Formula & Symmetry & Theory & Remark & E$_{mix}$ (ref. PdPb$_{4}$ and AgPb$_{4}$, both Ccce) [meV/atom] \\
\hline
orthorhombic AgPdPb$_{8}$ & C222, No. 21 & LAK & doubtful: it includes the strain energy of another functional's geometry & -5.822 \\